First-principles data

compound; symmetry; theory; result
perovskite HoCrO3; -; r2SCAN+U; "modulus of elasticity in shear 108 GPa; modulus of elasticity 277 GPa; Poisson coefficient 0.28; density ρ 8.13 g/cm^3; modulus of hydrostatic compression 212 GPa; A^U 0.13"
Bi2 In1 O6 Sr1; #146; r2SCAN; "magnetic polarization J 0.065 T; DOS spin polarization at EF -17 %"
Ag1 Ca1 Sb1; #194; r2SCAN+rVV10; "Drude plasma energy ħΩ_p 0.50 eV; rms band velocity at the Fermi level 3.42 ×10⁵ m/s; resistivity–mean free path product (ρλ) 792 ×10⁻¹⁶ Ω m²; smallest intraband plasma frequency 0.25 eV; maximum plasma energy ħω_p 0.58 eV; ρλ product along the best axis 603 ×10⁻¹⁶ Ω m²"
Cr1 Ga1 Nb6; #200; r2SCAN; density of states at the Fermi level 0.62 per eV per atom